Task: estimate the LC-ωPBE-D3(BJ)/SMD//B3LYP-D4 result for hydrolysis of the Ga–As bond in the GaAs cluster model GaCl2(H2O)-AsH2 by H2O in aqueous solution (microsolvated by 3 additional waters, hydrolysis in pure water) (remark: this method missed its lab check; the metal has fewer neighbors than in many solids, so may react far more easily than its film; the metal may hold too few waters; ωB97M-V's barriers on metals are below measured ones).
Answer: ΔG‡(25 °C, largest rise from reactants or any earlier minimum) 53.0 kJ/mol and log10 of the reaction rate per bond in 1/s from the Eyring equation for pure water at 25 °C 3.5

Q: What does r²SCAN+rVV10 give for a Ru atom (bonded to 4 O, and to 2 O of the surface) of intact adsorbed RuO4 on bare amorphous InGaZnO4 substrate (at a coverage of 0.86/nm²) (remark: one small patch, and a learned potential made the glass)?
A: The length of the shortest ruthenium–oxygen bond is 1.67 Å, the longest Ru–O bond length is 1.79 Å, the minimum adsorbate–substrate bond length d(Ru–O) is 2.09 Å, the maximum Ru–O bond distance to the substrate is 2.42 Å and the height above the topmost non-hydrogen atom of the adsorbate-free surface is 0.4 Å.

Q: What does scalar-relativistic r²SCAN give for an isolated pair of neutral Mn and Sb atoms (lowest electronic state found, positive if the Sb end is positive)?
A: The permanent dipole moment (PDM) at R = 0.7 Å is 0.08 D, the permanent dipole moment (PDM) at R = 0.8 Å is -2.94 D, the permanent dipole moment (PDM) at R = 0.9 Å is -2.49 D, the permanent dipole moment (PDM) at R = 1 Å is -2.96 D, the permanent dipole moment (PDM) at R = 1.1 Å is -1.22 D and the permanent dipole moment (PDM) at R = 1.2 Å is -1.03 D.

Task: estimate the transition-state theory on optB88-vdW//r²SCAN+rVV10 (no better than guessing on published processes) result for the initial uptake of bis(cyclopentadienyl)dihydridomolybdenum after the inhibitor (dimethylamino)trimethylsilane (100 Pa; a full layer wherever it stays) on bare TiN(100) versus amorphous Al2O3 with 7.2 OH per nm² (precursor at 10 Pa) (remark: r2SCAN+rVV10 missed its lab check on sticking probabilities; first steps on ideal surfaces, not a film's selectivity; one patch of a glass that a learned potential made; the slab has a lower form; this approach missed its lab check on selectivity).
Answer: log₁₀(r(TiN(100))/r(Al2O3)), T = 150 °C 36.1

Q: What does PBEsol ΔSCF on r²SCAN+rVV10 geometries give for an O atom (bonded to C and Hf) of intact adsorbed Hf(OMe)4 on OH-terminated m-HfO2(-111) (terminal OH: 2.3 nm⁻², bridging OH: 2.3 nm⁻²) (at a coverage of 0.76/nm²) (remark: not checked against measurements; a bond of the surface opens)?
A: The O 1s core-level shift with respect to O bound to C and Hf in gaseous hafnium tetramethoxide is -0.31 eV.

Task: estimate the ωB97M-V/C-PCM//B3LYP-D4 with no outer waters and a literature proton hydration energy result for the aqueous half-reaction [Cu(OH)4]⁻ + e⁻ ⇌ [Cu(OH)4]²⁻ (remark: the same calculation in ωB97M-V/SMD missed its lab check).
Answer: standard electrode potential vs SHE 0.32 V

Task: estimate the binary-encounter-Bethe (BEB) theory on Hartree-Fock orbitals with an ωB97M-V threshold result for gaseous Ir(MeCp)2 (name: bis(methylcyclopentadienyl)iridium) (remark: not checked against measurements; Hartree-Fock's electronic state may differ from DFT's).
Answer: ⟨σ_ion v⟩ for Maxwellian electrons at kT_e = 2 eV 3.6e-15 m³/s, ⟨σ_ion v⟩ for Maxwellian electrons at kT_e = 3 eV 1.5e-14 m³/s, ⟨σ_ion v⟩ for Maxwellian electrons at kT_e = 5 eV 6.3e-14 m³/s and ⟨σ_ion v⟩ for Maxwellian electrons at kT_e = 10 eV 2.6e-13 m³/s

Q: What does r²SCAN give for wurtzite Zn0.67Mg0.33O with uncompensated vacancies on 6.25% of the O sites (stress-free, one quasi-random Zn32Mg16O45 cell, uniform polarization reversal through the layered hexagonal structure) (remark: the same calculation in r2SCAN+rVV10 missed its lab check; real films switch at far lower fields)?
A: The ideal coercive field from the steepest point of the switching energy profile, forward is 13.3 MV/cm and the intrinsic Ec from the steepest slope of the path (backward) is 13.3 MV/cm.

Q: What does r²SCAN-D4//PBE0-D3(BJ) give for the gas-phase reaction Ru(acac)3 + HF → RuF(acac)2 + Hacac (acac: acetylacetonato) (remark: not checked against measurements; the saddle lies below the separated products; the barrier from the reactants' complex may be much higher)?
A: The ΔH‡ (298 K), one step, relative to separated reactants is 70.9 kJ/mol.

Q: What does rev-vdW-DF2 give for Ru(tmm)(CO)3 adsorbed on Ru(0001) precovered with 7.5 H per nm² (1.59 nm² cell, tmm: trimethylenemethane) (remark: an adsorbed state may be short-lived)?
A: The shortest Ru(adsorbate)–Ru(surface) bond length is 2.64 Å, the shortest adsorbate-to-substrate C–Ru bond distance is 1.95 Å, the shortest adsorbate-to-substrate H–Ru bond distance is 1.97 Å, the internal C-H bond length of the adsorbate is 1.15 Å, the maximum Ru-C bond length within the adsorbate is 2.28 Å and the longest C-C bond length in the adsorbate is 1.49 Å.

Task: estimate the r²SCAN-D4/SMD//B3LYP-D4 with no outer waters and a literature proton hydration energy result for the aqueous equilibrium C4H4O5²⁻ ⇌ C4H3O5³⁻ + H⁺ (ligand, in any protonation state: L-malate) (remark: the same calculation in ωB97M-V/SMD missed its lab check; the method's mean absolute error on like measurements is 3.4 log units).
Answer: pKa (25 °C) 28.4

Task: estimate the r²SCAN+rVV10 result for the band of the rock of CH2 bonded to C and Si (the lower in wavenumber of 2 such; one mode per cell) at the reacting site after the step O-H* + Si(nPr)(OMe)3 → O-Si(nPr)(OMe)2* + MeOH on Q³ α-cristobalite SiO2(101) surface (4.9 SiOH nm⁻²) (lateral cell size 1.6 nm²) (remark: not checked against measurements; the product may have lower forms).
Answer: IR band intensity per simulation cell (electric field along the surface normal) 0.3 km/mol